{"formula": "P at the Σ17 (530)[001] symmetric tilt grain boundary in bcc Mo", "case": "one solute atom per 0.87 nm²", "xc": "r2SCAN meta-GGA", "remark": "only its sign was checked against measurements", "Rice-Wang change in the work of separation per solute atom (negative if embrittling) (solute at its most stable site on either fracture surface) [eV]": -1.51, "change in the work of separation per area (solute at its most stable site on either fracture surface) [J/m²]": -0.28}
{"formula": "MoSi2 (C11b), (112)[1-10] symmetric tilt GB, Cl on Mo site", "case": "solute concentration at the boundary of 1 atom/0.82 nm²", "xc": "r2SCAN meta-GGA", "remark": "not checked against measurements", "Rice-Wang change in the work of separation per solute atom (negative if embrittling) (solute at its most stable site on either fracture surface) [eV]": -4.88, "change in the work of separation per area (solute at its most stable site on either fracture surface) [J/m²]": -0.96, "free-surface segregation energy from a substitutional site in bulk MoSi2 (negative if bound) (solute at its most stable site on either fracture surface) [eV]": -7.01}
{"formula": "Cu at the coincidence interface of Ru(0001) with two sheets of graphene", "case": "one solute atom per 0.82 nm², matched at 13:16 surface cells, rotated by 13.9°, graphene strained by -1% and -1%", "xc": "r²SCAN+rVV10", "remark": "the same calculation in r2SCAN missed its lab check; an idealized interface, with no sites tried inside the graphene", "Rice-Wang change in the work of separation per solute atom (negative if embrittling) (solute on the graphene fracture surface) [eV]": 3.50, "change in the work of separation per area (solute on the graphene fracture surface) [J/m²]": 0.68}
{"formula": "Si substituting for Al at the Σ9 (221)[1-10] symmetric tilt grain boundary in CsCl-type RuAl", "case": "solute concentration at the boundary of 1 atom/0.80 nm²", "xc": "DFT (PBEsol)", "remark": "not checked against measurements", "Rice-Wang change in the work of separation per solute atom (negative if embrittling) (solute left where the cleavage finds it) [eV]": 0.35}
{"formula": "H at the coincidence boundary between Cu (111) and 3C-SiC (-1-1-1) terminated by C", "case": "0.72 nm² of interface per solute atom, surface cell ratio 13:9, relative rotation 13.9°, residual SiC strain -1.4% / -1.4%", "xc": "RPBE", "remark": "the same calculation in r2SCAN missed its lab check; an idealized interface, with no sites tried inside the SiC", "Rice-Wang change in the work of separation per solute atom (negative if embrittling) (solute on the Cu fracture surface) [eV]": -0.05}
{"formula": "Ni segregant at the Ti-terminated Ir(111)/TiN(111) coincidence interface", "case": "1.02 nm² of interface per solute atom, surface cell ratio 16:13, relative rotation 13.9°, residual TiN strain 0.8% / 0.8%", "xc": "r2SCAN meta-GGA", "remark": "this method missed its lab check; an idealized interface, with no sites tried inside the TiN; the conductor would break within itself first", "Rice-Wang change in the work of separation per solute atom (negative if embrittling) (solute on the TiN fracture surface) [eV]": 0.35, "change in the work of separation per area (solute on the TiN fracture surface) [J/m²]": 0.05}
{"formula": "In at the (10-12)[1-210] symmetric tilt grain boundary in hcp Ru", "case": "one solute atom per 0.69 nm²", "xc": "r2SCAN meta-GGA", "remark": "only its sign was checked against measurements", "Rice-Wang change in the work of separation per solute atom (negative if embrittling) (solute at its most stable site on either fracture surface) [eV]": -2.17, "change in the work of separation per area (solute at its most stable site on either fracture surface) [J/m²]": -0.51}
{"formula": "Th segregated at the Σ9 (221)[1-10] symmetric tilt grain boundary in fcc Ir", "case": "solute concentration at the boundary of 1 atom/0.89 nm²", "xc": "RPBE", "remark": "only its sign in r2SCAN was checked against measurements", "Rice-Wang change in the work of separation per solute atom (negative if embrittling) (solute at its most stable site on either fracture surface) [eV]": -2.10}
{"formula": "C replacing Si at the coincidence-lattice interface between Si-terminated CoSi2(111) and Ta-terminated TaN(0001) in the WC structure", "case": "0.86 nm² of interface per solute atom, surface cell ratio 7:12, relative rotation 10.9°, residual TaN strain -2.2% / -2.2%", "xc": "r2SCAN meta-GGA", "remark": "this method missed its lab check; an idealized interface, with no sites tried inside the TaN; the conductor would break within itself first", "Rice-Wang change in the work of separation per solute atom (negative if embrittling) (solute on the CoSi2 fracture surface) [eV]": 1.65, "change in the work of separation per area (solute on the CoSi2 fracture surface) [J/m²]": 0.31}
{"formula": "C in an interstitial site at the Si-terminated CoSi2(111)–Ru(0001) coincidence boundary", "case": "area per solute 0.86 nm², surface cell ratio 7:13, relative rotation 5.2°, residual Ru strain 2% / 2%", "xc": "DFT (PBEsol)", "remark": "the same calculation in r2SCAN missed its lab check; an idealized interface, with no sites tried inside the Ru; the conductor would break within itself first", "Rice-Wang change in the work of separation per solute atom (negative if embrittling) (solute on the Ru fracture surface) [eV]": -0.47}
{"formula": "F at the Ru(0001)/TiN(111) coincidence interface with Ti-terminated TiN", "case": "1.01 nm² of interface per solute atom, surface cell ratio 16:13, relative rotation 13.9°, residual TiN strain 0.3% / 0.3%", "xc": "r2SCAN meta-GGA", "remark": "this method missed its lab check; an idealized interface, with no sites tried inside the TiN; the conductor would break within itself first", "Rice-Wang change in the work of separation per solute atom (negative if embrittling) (solute on the TiN fracture surface) [eV]": -3.72, "change in the work of separation per area (solute on the TiN fracture surface) [J/m²]": -0.59}
{"formula": "Cl substituting for Si at the metastable form of the coincidence interface of C54 TiSi2(001) with N-terminated wurtzite AlN(000-1)", "case": "one solute in every 0.79 nm², 4:9 surface cells coincident, 0.1° twist, AlN lattice strained by 2.5% and 1.9%, axes ordered from a (shortest) to c (longest)", "xc": "RPBE", "remark": "the same calculation in r2SCAN missed its lab check; an idealized interface, with no sites tried inside the AlN; the clean interface may be only metastable; the conductor would break within itself first", "Rice-Wang change in the work of separation per solute atom (negative if embrittling) (solute on the TiSi2 fracture surface) [eV]": -1.75}